DFT results

Crystal	Symmetry	Functional	Remark	Result
Ba3ScSb2O9	#164	DFT (r2SCAN)	-	states at the Fermi level 0.11 per eV per atom
C32H26N2	#2	r2SCAN+rVV10	-	field gradient Vzz (N) -10.0 ×10²¹ V/m²; field gradient's asymmetry (N) 0.16; quadrupole coupling size (N) 4.95 MHz; highest NQR line (N) 3.92 MHz
Ca2Pd3P3	Immm	DFT (r2SCAN)	-	elastic constant (C44) 57.0 GPa; elastic constant (C55) 42.1 GPa; elastic constant (C66) 40.9 GPa
LaCrO4(OH)	#14	hybrid DFT (HSE06)	-	calculated least direct gap 4.16 eV; calculated band gap with spin-orbit coupling 3.93 eV
TiRhPdZn	#119	DFT (r2SCAN)	-	unscreened plasma energy of free electrons 4.45 eV; least unscreened plasma energy over polarisations 2.24 eV; lowest plasmon 12.91 eV; sunlight absorbed by an opaque piece 42 %; daylight through a 10 nm film 20 %; width of hyperbolic range 0.21 eV
Y6RhIn2	#189	DFT (r2SCAN)	-	electrons per atom (filled shells, Y 4d) 1.9; band centre from the Fermi level (filled shells, Y 4d) -1.39 eV; electrons per atom (filled shells, Rh 4d) 8.4; band centre from the Fermi level (filled shells, Rh 4d) -2.52 eV; electrons per atom (filled shells, In 5s) 1.2; band centre from the Fermi level (filled shells, In 5s) -5.52 eV
EuZnSn	#62	DFT (r2SCAN)	metallic, and in good metals electrons carry most of the heat	bulk over shear modulus 1.42; longitudinal sound speed 3.62 km/s; transverse sound speed 2.18 km/s; mean sound speed 2.41 km/s; Debye temperature 246 K; minimum lattice thermal conductivity 0.52 W/(m K)
Sr2HfRuO6	#225	DFT (r2SCAN)	-	states at Fermi level with spin-orbit coupling 0.26 per eV per atom
ScPd2Zn2	C2/m	DFT (r2SCAN)	-	unscreened plasma energy of free electrons 4.72 eV; least unscreened plasma energy over polarisations 4.37 eV; lowest plasmon 12.01 eV; plasmonic quality −ε1/ε2 at 633 nm 0.35; sunlight absorbed by an opaque piece 40 %; daylight through a 10 nm film 31 %
TmPtAs	P63/mmc	DFT (r2SCAN)	-	mean Bader basin volume (Tm) 14.6 Å³; mean Bader basin volume (Pt) 23.1 Å³; mean Bader basin volume (As) 20.5 Å³
Pb2USe4	Pbam	r2SCAN+rVV10	-	mean Bader charge (Pb) 0.97 e; mean Bader charge (U) 1.98 e; mean Bader charge (Se) -0.98 e
Na2S2O7	P-1	DFT (r2SCAN)	-	nearest neighbours (S–O) 1.44 Å; nearest neighbours (Na–O) 2.32 Å
RbNiRuCl6	#149	r2SCAN+U+rVV10	-	hole mass (in the ab plane) 9.7 m_e; hole mass (along c) 37 m_e
C16H32O4	#2	r2SCAN+rVV10	-	bulk over shear modulus 2.02; longitudinal sound speed 3.99 km/s; transverse sound speed 2.18 km/s; mean sound speed 2.43 km/s; Debye temperature 365 K; minimum lattice thermal conductivity 1.2 W/(m K)
MoRh6Pt	#123	DFT (r2SCAN)	-	nearest neighbours (Mo–Rh) 2.67 Å; nearest neighbours (Rh–Rh) 2.67 Å; nearest neighbours (Rh–Pt) 2.71 Å
RbAuI6	P-1	r2SCAN+rVV10	-	electron mass (at 5° from [10−1]) 0.53 m_e; electron mass (at 9° from b) 0.81 m_e; electron mass (at 24° from [111]) 8.2 m_e